Calculated properties

Compound, Space group, Case, Method, Density of states within about 0.2 eV of the Fermi level [states/eV per atom]
Cu1 Hf1 Ir1, "Cmcm, No. 63", biaxially strained by +1.6% in the (010) plane, WC, 0.586